Computed values

cubic YNi₃Co₄O₁₂ in Im3̄ | r2SCAN+U shifted to the HSE06 gap | direct optical absorption coefficient α at λ = 589 nm 0.00 per μm | limiting efficiency of a 0.5-micrometre-thick solar cell based on the direct absorption spectrum 12.4 %
Ni2CuBi4 in Cmcm | r2SCAN+rVV10 | C_abs/V of a small sphere in water (400–700 nm) 13 μm²/μm³ | C_abs/V of a small sphere in water (700–1350 nm) 4.8 μm²/μm³
orthorhombic CsCdScF₆ in Imma | r2SCAN meta-GGA | hole effective mass along the a axis 1.3 m_e | hole effective mass along the b axis 14 m_e | hole mass parallel to the c-axis 17 m_e
triclinic C₁₂H₁₂AgCuN₃O₇ in P1̄ | r2SCAN+rVV10 shifted to the HSE06 gap | direct absorption onset at α = 1 μm⁻¹ 4.22 eV | theoretical offset of the absorption onset above the band gap 0.49 eV | direct absorption onset at α = 10 μm⁻¹ 4.94 eV | direct optical absorption coefficient α at λ = 589 nm 0.00 per μm | limiting efficiency of a 0.5-micrometre-thick solar cell based on the direct absorption spectrum 0.1 %
monoclinic Cs₂Be₂F₇ in C2/m | r2SCAN meta-GGA | formation energy from the elements -3.02 eV/atom
tetragonal Y₂Sc₂Ga₂O in I4/mmm | r2SCAN meta-GGA | Y 4d partial density of states at the Fermi level per eV per Y atom 0.49 | Sc 3d partial density of states at the Fermi level per eV per Sc atom 0.13 | Ga 4s partial density of states at the Fermi level per eV per Ga atom 0.004 | Ga 4p partial density of states at the Fermi level per eV per Ga atom 0.079 | O 2p partial density of states at the Fermi level per eV per O atom 0.012
La4CuGa3 in P4/mmm | r2SCAN meta-GGA | reflectance at 450 nm 60 % | reflectance at 550 nm 66 % | reflectance at 633 nm 60 % | reflectance at 650 nm 60 %
tetragonal Eu₂MoO₄(AsO₄) in I4̄ | r2SCAN meta-GGA | cell volume per atom 13.1 Å^3/atom
cubic Pd₃Bi₂S₂ in I2₁3 | r2SCAN meta-GGA | cell volume per atom 21.1 Å^3/atom
langasite-type La₃Ga₅HfO₁₄ | r2SCAN meta-GGA | single-crystal elastic constant C11 185 GPa | single-crystal elastic constant C12 102 GPa | single-crystal elastic constant C13 101 GPa | single-crystal elastic constant C33 256 GPa | single-crystal elastic constant C44 50.8 GPa | single-crystal elastic constant C14 -7.5 GPa
monoclinic Ag₅PdSe₅ in C2/m | r2SCAN meta-GGA | occupation n_4d per Ag atom 9.8 | mean energy of the filled silver 4d states measured from the Fermi level -4.19 eV | occupation n_4d per Pd atom 8.9 | mean energy of the filled palladium 4d states measured from the Fermi level -3.31 eV | occupation n_4p per Se atom 4.6 | mean energy of the filled selenium 4p states measured from the Fermi level -3.30 eV
tetragonal Mg₁₄CdZnO₁₆ in P4/mmm | r2SCAN+SOC | spin-orbit-induced spin splitting in the valence band 0.00 meV | valence-band spin-splitting constant 0.00 eV Å | SOC-induced conduction-band spin splitting 0.00 meV | SOC-induced spin-splitting parameter α (conduction band) 0.00 eV Å
Ca5Al in C2/m | r2SCAN meta-GGA | single-crystal elastic constant C11 38.6 GPa | single-crystal elastic constant C12 12.6 GPa | single-crystal elastic constant C13 8.6 GPa | single-crystal elastic constant C22 43.2 GPa | single-crystal elastic constant C23 14.5 GPa | single-crystal elastic constant C33 33.1 GPa
Pd2Cu2Ag2Au in C2/m | r2SCAN meta-GGA | cell volume per atom 15.0 Å^3/atom
orthorhombic InGa₆Al in Amm2 | r2SCAN meta-GGA | cell volume per atom 19.0 Å^3/atom
orthorhombic Sr₂AlSi in Amm2 | r2SCAN meta-GGA | ε2 at 3 eV excluding the intraband (Drude) term 11 | ε2 at 5 eV excluding the intraband (Drude) term 6.0